First-principles data

| compound | symmetry | method | remark | formation energy [eV/atom] |
|---|---|---|---|---|
| orthorhombic NiPdCo6 | No. 25 | DFT-LDA | doubtful: it includes the strain energy of another functional's geometry | 0.06 |